Simulation summary

Formula	Space group	Functional	Minimum first-shell distance around Pd [Å]	Largest Pd–ligand distance in the first coordination shell [Å]
monoclinic C6H16I2N2Pd	C2/c, No. 15	r2SCAN+rVV10	2.136	2.136
monoclinic Pd4AuCuSn4	Pm, No. 6	r2SCAN meta-GGA	2.568	3.053